{"formula": "tetragonal perovskite BTO", "case": "point defect Pb_Ba", "xc": "DD-RSH-CAM", "remark": "the perfect host is probably unstable at 0 K", "dNN(Pb–O) at q = 0 [Å]": 2.42, "off-center distance of the Pb dopant, charge state 0 [Å]": 0.38}